Simulation summary

[DFT (PBEsol)] Sc-Au-Zn compound Sc2Au2Zn3, thin film exposing the (100) face, thickness: approx. 9 Å, indexing: ordered cell, substitution: Ag for outermost Au: near-Fermi-level density of states (DOS, window half-width ≈ 0.2 eV) = 0.843 states/eV per atom
[HISS] La2RhPdGe4 in Amm2, (110) surface, 7.7 Å film: near-Fermi-level density of states (DOS, window half-width ≈ 0.2 eV) = 0.340 states/eV per atom
[optB88-vdW] Sr5Ga2 in C2/c, (100) surface, 9.0 Å film: near-Fermi-level density of states (DOS, window half-width ≈ 0.2 eV) = 1.175 states/eV per atom
[DFT-LDA] CrIrNi, (010) film, about 8 Å thick (on the ordered crystal's own axes), with Mn for the outermost Cr (remark: doubtful): near-Fermi-level density of states (DOS, window half-width ≈ 0.2 eV) = 0.991 states/eV per atom, electron spin polarization in an energy window around EF = 10.03 %, highest spin magnetic moment among all atomic sites = 2.557 μ_B
[rev-vdW-DF2] V-Co-Au compound V2Co2Au in P4/mbm, (1 0 0) slab, 13.6 Å thick film: near-Fermi-level density of states (DOS, window half-width ≈ 0.2 eV) = 1.323 states/eV per atom
[DFT (PBEsol)] Hf2NbGa in P4/mmm: near-Fermi-level density of states (DOS, window half-width ≈ 0.2 eV) = 0.977 states/eV per atom, average band velocity magnitude at EF = 3.623 10⁵ m/s, shear modulus (VRH average) = 47.75 GPa, Hill-averaged Young's modulus = 127.6 GPa, C11 = 172.0 GPa, C12 = 133.3 GPa
[DFT (r2SCAN)] Sr3Bi2O (strontium bismuth oxide) in Cmcm, (1 1 0) slab, 3.8 Å thick film: near-Fermi-level density of states (DOS, window half-width ≈ 0.2 eV) = 1.187 states/eV per atom
[hybrid DFT (HSE06)] Hf3O (hafnium oxide) in P6_322, (11-20) slab, 5.5 Å thick film: near-Fermi-level density of states (DOS, window half-width ≈ 0.2 eV) = 0.601 states/eV per atom
[r2SCAN+rVV10] Nb-Co-Zn compound Nb2Co3Zn2 in R-3m, (0001) slab, 12.6 Å thick film: near-Fermi-level density of states (DOS, window half-width ≈ 0.2 eV) = 0.511 states/eV per atom, electron spin polarization in an energy window around EF = -4.46 %, highest spin magnetic moment among all atomic sites = 1.450 μ_B
[DFT (PBEsol)] Ru-Pt-Ag compound Ru3Pt2Ag in Cm, (0 1 0) slab, 8.1 Å thick film: near-Fermi-level density of states (DOS, window half-width ≈ 0.2 eV) = 1.365 states/eV per atom
[hybrid DFT (HSE06)] HfRh3Ge2 in P63/mmc, (10-10) surface, 11.0 Å film: near-Fermi-level density of states (DOS, window half-width ≈ 0.2 eV) = 0.273 states/eV per atom
[DFT (r2SCAN)] VNbO4 in Cmm2, (100) surface, 13.1 Å film: near-Fermi-level density of states (DOS, window half-width ≈ 0.2 eV) = 0.335 states/eV per atom, electron spin polarization in an energy window around EF = 77.42 %, highest spin magnetic moment among all atomic sites = 1.754 μ_B
[DFT (r2SCAN)] Ti-Fe-Ir-Ga compound TiFeIrGa in F-43m, (1 1 0) slab, 8.4 Å thick film (remark: doubtful): near-Fermi-level density of states (DOS, window half-width ≈ 0.2 eV) = 0.731 states/eV per atom, electron spin polarization in an energy window around EF = -26.38 %, highest spin magnetic moment among all atomic sites = 2.630 μ_B
[MS-PBEl] CuClI in P-1, (100) surface, 16.2 Å film: near-Fermi-level density of states (DOS, window half-width ≈ 0.2 eV) = 0.887 states/eV per atom
[DFT (PBEsol)] Rh-Cu compound Rh2Cu5 in C2/c, (0 0 1) slab, 10.0 Å thick film: near-Fermi-level density of states (DOS, window half-width ≈ 0.2 eV) = 1.079 states/eV per atom
[hybrid DFT (HSE06)] Ba2N (barium nitride) in R-3m, (10-11) slab, 13.4 Å thick film: near-Fermi-level density of states (DOS, window half-width ≈ 0.2 eV) = 0.324 states/eV per atom
[SCAN+rVV10] V-Ru-Ag compound VRuAg2 in P4/nmm, (1 0 1) slab, 8.6 Å thick film: near-Fermi-level density of states (DOS, window half-width ≈ 0.2 eV) = 0.449 states/eV per atom
[DFT (PBEsol)] PdNi2B (palladium nickel boride) in Cmcm, (0 0 1) slab, 6.6 Å thick film: near-Fermi-level density of states (DOS, window half-width ≈ 0.2 eV) = 0.678 states/eV per atom
[r2SCAN+rVV10] Mg-Sc-Zn compound MgScZn3 in Cmcm, (0 0 1) slab, 6.5 Å thick film (remark: doubtful): near-Fermi-level density of states (DOS, window half-width ≈ 0.2 eV) = 0.672 states/eV per atom
[DFT-LDA] Ca-Zr-Ir compound CaZrIr2 in P4/mmm, (1 1 0) slab, 6.8 Å thick film: near-Fermi-level density of states (DOS, window half-width ≈ 0.2 eV) = 0.676 states/eV per atom
[hybrid DFT (HSE06)] SrIr2Si2 (strontium iridium silicide), thin film exposing the (100) face, slab thickness of about 8 Å, surface indexed in the ordered cell: near-Fermi-level density of states (DOS, window half-width ≈ 0.2 eV) = 0.433 states/eV per atom
[rev-vdW-DF2] SbVS4 in P2/m, two-dimensional crystal, 2-layer stack (remark: doubtful): near-Fermi-level density of states (DOS, window half-width ≈ 0.2 eV) = 0.320 states/eV per atom
[PBEsol+SOC] Co-Ni-Cu compound CoNi2Cu in R-3m: near-Fermi-level density of states (DOS, window half-width ≈ 0.2 eV) = 1.091 states/eV per atom, highest spin magnetic moment among all atomic sites = 1.670 μ_B, highest atom-resolved orbital moment mL in absolute value = 0.079 μ_B
[DFT (PBEsol)] Ta-Nb-Ru compound Ta2Nb2Ru in I4/mmm: near-Fermi-level density of states (DOS, window half-width ≈ 0.2 eV) = 0.611 states/eV per atom, shear modulus (VRH average) = 83.27 GPa, Hill-averaged Young's modulus = 222.4 GPa, C11 = 343.5 GPa, C12 = 184.9 GPa, C13 = 154.4 GPa